r2SCAN+rVV10 run on TiZnBi2O6 (P4mm, No. 99) finished: per-atom electron population of the occupied Bi(6s) states = 1.8, VBM-referenced center of mass of the occupied Bi 6s partial DOS = -9.54 eV, per-atom electron population of the occupied Bi(6p) states = 1.4, VBM-referenced center of mass of the occupied Bi 6p partial DOS = -4.55 eV, per-atom electron population of the occupied Zn(3d) states = 9.9, VBM-referenced center of mass of the occupied Zn 3d partial DOS = -4.85 eV
DFT (r2SCAN) run on Ni2FeCa4C5 (C2/m, No. 12) finished: formation energy from the elements = -0.2 eV per atom
DFT (r2SCAN) run on PdCePbS3 (P2_1/m, No. 11) finished: unsigned on-site spin magnetic moment (Ce, w/ SOC) = 0.84 μB
DFT (r2SCAN) run on RhAg2CaF8 (P2/m, No. 10) finished: volume scaling exponent of the magnetic moment = 0.15, inverse volume compressibility = 27.5 GPa
hybrid DFT (HSE06) run on Cr3P4O14 (P-1, No. 2) finished: calculated band-gap energy = 3.0 eV
r2SCAN+rVV10 run on K2CdHBr5 (Cmc21) finished: mh* along a = 1.1 mₑ, mh* (∥ c) = 11 mₑ
r2SCAN+U run on AmCu2NaF8 (I422, No. 97) finished: net spin moment = 0.3 μ_B/atom
DFT (r2SCAN) run on Al3Cr4Y2C3 (C2/c, No. 15) finished: per-atom electron population of the occupied Y(4d) states = 2.2, per-atom electron population of the occupied Cr(3d) states = 5.0, occupied Cr 3d band center relative to the Fermi level = -2.28 eV, per-atom electron population of the occupied Al(3p) states = 2.4, occupied Al 3p band center relative to the Fermi level = -3.01 eV, per-atom electron population of the occupied C(2p) states = 3.2
r2SCAN+rVV10 run on NpRb2O2Cl4 (C2/m, No. 12) finished: nearest-neighbour bond length d(Np–O) = 1.76 Å, nearest-neighbour bond length d(Np–Cl) = 2.65 Å, nearest-neighbour bond length d(Rb–O) = 3.08 Å
DFT (r2SCAN) run on Ca2In3Ga (P3m1) finished: Ca 3d partial density of states at the Fermi level per eV per Ca atom = 0.13, In 5s partial density of states at the Fermi level per eV per In atom = 0.017, In 5p partial density of states at the Fermi level per eV per In atom = 0.077, Ga 4s partial density of states at the Fermi level per eV per Ga atom = 0.036, Ga 4p partial density of states at the Fermi level per eV per Ga atom = 0.085
r2SCAN+U shifted to the HSE06 gap run on NpNiYO6 (P-31c, No. 163) finished: static index of refraction (electronic only) = 2.20, high-frequency dielectric constant ε∞ = 4.86, real part of the complex refractive index at 589 nm = 2.32, birefringence Δn at long wavelengths = 0.123, optical anisotropy Δn (589 nm) = 0.152, direct-transition absorption onset at α = 1 × 10⁴ cm⁻¹ = 2.56 eV
DFT (r2SCAN) run on AlZrHf (P6_3/mmc, No. 194) finished: interband ε2 averaged over 800–2500 nm = 24
DFT (r2SCAN) run on ZrInCuSe3 (P2_1/m, No. 11) finished: effective mass of holes in the b direction = 0.75 mₑ, valence-band hole effective mass at an angle of 10° to the reciprocal axis c* = 1.1 mₑ, hole effective mass mh* at 10° from [100] = 2.4 mₑ
DFT (r2SCAN) run on SnGa5In6 (C2/m, No. 12) finished: volume = 23 A^3/atom
r2SCAN+U+rVV10 shifted to the HSE06 gap run on SnTiTlCl6 (C2/c, No. 15) finished: static index of refraction (electronic only) = 1.98, high-frequency dielectric constant ε∞ = 3.92, real part of the complex refractive index at 589 nm = 2.07, birefringence Δn at long wavelengths = 0.155, optical anisotropy Δn (589 nm) = 0.210, direct-transition absorption onset at α = 1 × 10⁴ cm⁻¹ = 2.68 eV
DFT (r2SCAN) run on Tm2Pt (Pnma) finished: formation energy from the elements = -1.1 eV per atom
r2SCAN+rVV10 run on NaCSO3Cl3·H2O (P2_1/c, No. 14) finished: shear modulus = 7.8 GPa, Young's modulus = 20.3 GPa, Poisson's ratio σ = 0.31, crystallographic density Dx = 2.22 g cm⁻³, inverse volume compressibility = 16.7 GPa, universal anisotropy index A^U = 0.98
DFT (r2SCAN) run on 2H-NbLiS2 (P6_3/mmc, No. 194) finished: hole effective mass in the ab plane = 0.56 mₑ, mh* (∥ c) = 0.64 mₑ
DFT (r2SCAN) run on Zr3C2 (C2/m, No. 12) finished: plasma energy = 3.46 eV, RMS Fermi velocity = 4.36 ×10⁵ m/s, ρ0 × λ = 18.5 ×10⁻¹⁶ Ω m², minimum plasma energy ħω_p = 2.79 eV, Drude plasma energy (maximum over directions) = 3.79 eV, electrical resistivity times electron mean free path (ρ·λ) for transport along the best axis = 15.9 ×10⁻¹⁶ Ω m²
DFT (r2SCAN) run on GaNiMnCr (F-43m, No. 216) finished: free-carrier plasma energy without interband screening = 3.68 eV, energy of the lowest plasmon mode = 15.58 eV, solar absorptance αs (opaque) = 51 %, T_lum (film thickness 10 nm) = 28 %, interband ε2 averaged over 800–2500 nm = 18
r2SCAN+rVV10 run on Bi2AcCs3O6 (P-3m1, No. 164) finished: valence-band separation Ev1 − Ev2 = 0.16 eV
DFT (r2SCAN) run on VSrO3Cl (Pnma, No. 62) finished: volume = 15 A^3/atom
r2SCAN+U run on Co3CuCaSr3O12 (Pm, No. 6) finished: magnetisation μ0M = 0.41 T, Fermi-level spin polarization = -8 %
r2SCAN+rVV10 run on C11H9N3O (P-1) finished: Bader volume averaged over C sites = 9.5 Å3, Bader volume averaged over H sites = 5.7 Å3, Bader volume averaged over O sites = 16.6 Å3, Bader volume averaged over N sites = 15.2 Å3